Simulation summary

Measurements on GaAs (F-43m) find a band gap of 1.42 eV (300 K, bulk). DFT (PBEsol) gives cubic GaAs a calculated minimum vertical band gap of 0.428 eV. PET-OMAD-S (machine-learned potential) predicts that a nanosheet of SnSb2Te4 (under an in-plane biaxial strain of +1.2%) has a lowest q = 0 optical phonon frequency ν_opt (minus sign if imaginary) of 30.56 cm-1. PET-MAD-S 1.6 (machine-learned potential) predicts that CuO (space group P42/mmc) (-1% uniaxial strain along [110]) has an E_strained − E_unstrained of -0.006 meV per atom and a uniaxial tensile stress (negative in compression) of -0.020 GPa. HSE06 hybrid DFT gives KLaScTaO6 (space group P4mm) a calculated minimum vertical band gap of 3.442 eV. DFT (PBEsol) predicts that ordered Ir2Ge0.75Si0.25 (space group Pmm2) has a mass per unit volume of 17.49 g/cm^3, a ⟨dNN⟩ of 2.479 angstrom, an a-axis length of 4.351 angstrom, a unit-cell parameter b of 5.474 angstrom, a unit-cell parameter c of 7.110 angstrom and a d_avg (Ir site to first-shell neighbours) of 2.740 angstrom. DFT (PBEsol) predicts that alpha-LiAlO2 (space group R-3m) (+1.2% (0001) biaxial strain) has a static k value of 12. PET-MAD-S 1.6 (machine-learned potential) predicts that Ti3Ta5C4 (space group P3m1) has a volume per atom of 13 Å^3/atom. DFT (PBEsol) predicts that In3Na5O4 (space group I4/mmm) has a density of states within about 0.4 eV of the Fermi energy of 0.347 states/eV per atom. PET-MAD-S 1.6+D3(BJ) (machine-learned potential) gives Li4AgF5 (space group C2/m) a lowest q = 0 optical phonon frequency ν_opt (minus sign if imaginary) of 71.37 cm-1. DFT (PBEsol) gives Pd2Au3Cu2Si3 (space group P2/m) (+0.8% strain applied along the [010] axis) (remark: doubtful: the k-mesh, or the interpolation on it, may be too coarse) a density of states within about 0.2 eV of the Fermi energy of 0.322 states/eV per atom. PET-OMat-S (machine-learned potential) predicts that CoPdSi2 (space group P21) has a lowest q = 0 optical phonon frequency ν_opt (minus sign if imaginary) of 97.14 cm-1. DFT (PBEsol) gives TaMo (space group Cmmm) (+1.6% (001) biaxial strain) a density of states within about 0.2 eV of the Fermi energy of 0.686 states/eV per atom, an average electron speed at the Fermi level of 6.865 10⁵ m/s, an E_strained − E_unstrained of 8.298 meV per atom and a mean in-plane stress (negative in compression) of 4.895 GPa. DFT (PBE) gives AgCd2CCl (space group Pmm2) (ordered, space group Pmm2) an energy relative to the ordered P4mm structure of 3.769 meV per atom. DFT (PBEsol) predicts that CuZnS2 (space group P-4m2) has an enthalpy of formation of -0.5 eV atom⁻¹. DFT (PBEsol) gives Ba2ScTaO6 (space group Pmm2) (-3% biaxial strain in the (010) plane, other dimensions held) (remark: doubtful) a me* of 0.40 m0. DFT-LDA predicts that D022 VAl3 (space group I4/mmm) has a volume per atom of 14 Å^3/atom.